Calculated properties

SiO₂/GaN stack with interfaces on the polar GaN faces, Ga atom (bonded to 1 H at 1.54 Å and 3 N at 1.96 to 2.01 Å; bonded to the added H; 0.6 Å into the GaN from the interface at the Ga face (0001) of GaN) at an O vacancy with added H (charge -1; 0.9 Å into the amorphous SiO2 from the interface at the Ga face (0001) of GaN) in a stack | HSE06 ΔSCF (remark: atoms' shifts narrowly missed their lab check; one small model of the interface; atoms move off their sites) | core-level Ga 2p binding-energy shift (relative to the same atom without the defect) -1.70 eV
P absorbed interstitially beneath the Si-terminated (021) surface of C49 TiSi₂, axes a < c < b, 1.2 P atoms/nm², most stable site 2.37 to 4.73 Å deep | rev-vdW-DF2 (remark: this method missed its lab check on pure metals; the real surface would probably be partly covered by its own adatoms; metastable, as a structure with a displaced host atom lies over 1 eV lower) | absorption energy (P taken from gaseous PH3 minus 3/2 H2, negative if exothermic) 4.22 eV | energy relative to P on the surface 5.48 eV
α-Al2O3 (space group R-3c), La on Al's site next to Zn on Al's site, charge -1, atom: Al with 6 O at 1.84 to 1.98 Å, 2.8 Å from the defect | PBEsol ΔSCF on r²SCAN geometries (remark: such values missed their lab check, which had only other elements) | core-level Al 2p binding-energy shift (relative to the perfect crystal) -0.64 eV
In-Ga-Zn oxide (amorphous, 3:1:1 metal atomic ratio), Ga atom (neighbours O at 1.80, 1.82, 1.82 and 1.92 Å; nearest metal In at 2.95 Å), defect-free, melt-quenched sample 7 | r2SCAN (remark: not checked against measurements; a learned potential made the glass) | initial-state Ga 1s binding-energy shift (relative to its element's mean in the defect-free film) 0.18 eV
InGaZnO₄ in the amorphous phase, In atom (bonded to 6 O; 2.89 Å from the defect) at an O vacancy holding one H (charge -1; as H on metal; the missing O was bonded to 2 Ga and 1 Zn; nearest metals Ga at 1.5 Å, Ga at 1.5 Å, Zn at 2.0 Å, Zn at 3.8 Å and In at 3.8 Å) | r2SCAN (remark: such values missed their lab check, which had only other elements; a learned potential made the glass; metals trap two of the electrons, and in HSE06 such forms are almost never as stable as charge +1) | quadrupole coupling C_Q of ¹¹⁵In 155 MHz | field-gradient asymmetry η 0.68
a single Cu adatom on one layer of pseudomorphic Ru on Pt(111) | PBEsol (remark: the added element's arrangement is assumed) | distance to the nearest Ru atom (at its lowest site) 2.45 Å | height above the clean surface's outermost atom (at its lowest site) 1.69 Å | Bader charge (at its lowest site) 0.05 e | magnitude of its Hirshfeld spin moment (at its lowest site) 0.00 μB
Ti3SiC2 (space group P63/mmc, #194), substitutional K on the Ti site, energetically preferred site among the inequivalent ones | r2SCAN (remark: not checked against measurements) | solution energy (against bulk K and bulk Ti) 5.98 eV
Ti–O bond cleavage by F⁻ in the titanium silicate cluster model TiF₃-OSi(OH)₃ in aqueous solution, explicit solvation by 3 further H2O, 1 mol dm⁻³ etchant, mechanism in which the metal first coordinates the new ligand | LC-ωPBE-D3(BJ)/SMD//B3LYP-D4 (remark: this method missed its lab check; includes the metal's uptake of water; the metal may hold too few waters; forms with a further bridge, which can be much lower, were left out) | Gibbs energy of the reactant complex relative to the separated reactants (25 °C) -43.3 kJ/mol | Gibbs energy of the first transition state relative to the separated reactants (Ti-F forms and 2 H transfers, 25 °C) -3.7 kJ/mol | Gibbs energy of the intermediate relative to the separated reactants (with the bond whole and a new group other than water on the metal, 25 °C) -42.9 kJ/mol | Gibbs energy of the product complex relative to the separated reactants (25 °C) -47.6 kJ/mol
tungsten monocarbide (WC) (space group P-6m2, hexagonal), Cd solute, chemical potentials bounded by the elemental phases or spontaneous vacancy formation, competing compounds not considered | r2SCAN (remark: not checked against measurements) | equilibrium activation energy of diffusion as an interstitial, from its most stable site (W-rich) 10.14 eV | equilibrium activation energy of diffusion as an interstitial, from its most stable site (C-rich) 10.60 eV
monoclinic ZrO2 (space group P21/c), Nb on Zr's site next to interstitial F, charge -1, spin 1/2, about C1 symmetry, nucleus: F with 3 Zr at 2.19 to 2.40 Å and 4 O at 2.29 to 2.45 Å, part of the defect, 3.31 Å from the atom with the most spin | HSE06 | net spin on the atom (in its Voronoi cell) 0.004 electrons
cobalt metal (Co) (space group Fm-3m, cubic), open [11-2] step on the (111) surface, 10-fold coordinated Co atom (neighbors within 2.94 Å) on the stepped (243) surface with 7.3 Å wide terraces and unreconstructed single-layer steps | PBEsol | outward displacement from the bulk site (normal to the vicinal surface) 0.02 Å | mean change in its bond lengths from the bulk -0.3 % | centre of its occupied d states (relative to the Fermi level) -2.13 eV | atomic magnetic moment 1.67 μB
antiparallel bilayer of CdI₂-type ZnBr₂ on HfSe₂ with AbC BaC stacking, bottom-up stacking notation, uppercase anions, strained into a commensurate 1×1 cell | rev-vdW-DF2 (remark: not checked against measurements) | valence band maximum relative to the vacuum above -5.623 eV | conduction band minimum relative to the vacuum above -5.122 eV
bare, unpassivated (110) RuAl, C atom (bonded to H and 2 C, and to Ru of the surface; one of 3 alike) of intact adsorbed CoCp2, adsorbate coverage of 1.00 per nm² | r²SCAN ΔSCF on r²SCAN+rVV10 geometries (remark: not checked against measurements; partly dissociated, with a bond stretched by over 18%; may be in another magnetic state; at best metastable, as a reacted form is lower) | core-level C 1s binding-energy shift (relative to C bonded to 4 H in gaseous CH4, after adding the adsorbate-free surface's work function) -2.18 eV | initial-state part of the C 1s shift (relative to C bonded to 4 H in gaseous CH4, after adding the adsorbate-free surface's work function) 2.05 eV | final-state (screening) part of the C 1s shift (relative to C bonded to 4 H in gaseous CH4, after adding the adsorbate-free surface's work function) -4.23 eV
H interstitial in amorphous In-Ge-O (In:Ge = 5:1), site-averaged | HSE06 (relaxed in HSE06) (remark: a learned potential made the glass; not checked against measurements; only 5 of 18 sites gave a value; in r2SCAN it would probably ionise first at some sites) | lowest single-hop barrier (charge -1, from H on metal to a hydroxyl) 0.64 eV
Ge(OH)₃-OGe(OH)₃ cluster model of GeO₂ at the second transition state of germanium–oxygen bond scission by OH⁻ in aqueous medium, 1 further explicit water, etchant at 1 mol/L, associative path; at this point: Ge-O breaks | ωB97M-V/SMD//B3LYP-D4 | Ge-O Wiberg bond order (bond to the leaving group) 0.14 | intrinsic atomic orbital charge on the central Ge 1.75 e | intrinsic atomic orbital charge on the leaving O -1.01 e
In-Ga-Zn oxide (amorphous, 1:4:1 metal atomic ratio), O atom (bonded to 1 In and 2 Ga; 3.46 Å from the defect) at an O vacancy (charge 0; the missing O was bonded to 1 In and 2 Ga; nearest metals Ga at 1.3 Å, In at 1.9 Å, Ga at 2.0 Å, Zn at 3.3 Å and Ga at 3.4 Å) | r2SCAN (remark: not checked against measurements; a learned potential made the glass; with the core hole its sign may differ) | initial-state O 1s binding-energy shift (relative to its element's mean in the defect-free film) -0.20 eV | initial-state O 1s binding-energy shift (relative to the same atom without the defect) -0.07 eV